Simulation summary

According to LAK on r2SCAN geometries, a Ga atom (bonded to 4 O; 3.98 Å from the defect) at interstitial H (charge -1; as H on metal; nearest metals Zn at 1.7 Å, Ga at 1.7 Å, Ga at 3.1 Å, In at 3.4 Å and In at 3.4 Å) in amorphous InGaZnO4 (remark: such values missed their lab check; a learned potential made the glass; usually not the lowest form at this charge; includes a lasting rearrangement of the glass) has a ⁷¹Ga QCC (C_Q) of 11.3 MHz.
According to LAK on r2SCAN geometries, a Ga atom (bonded to 5 O; 3.21 Å from the defect) at an O vacancy (charge +2; the missing O was bonded to 4 Ga; nearest metals Ga at 1.9 Å, Ga at 2.1 Å, Ga at 2.4 Å, Ga at 2.6 Å and Ga at 3.1 Å) in Ga2O3 in the amorphous phase (remark: such values missed their lab check; a learned potential made the glass) has a ⁷¹Ga QCC (C_Q) of -15.6 MHz.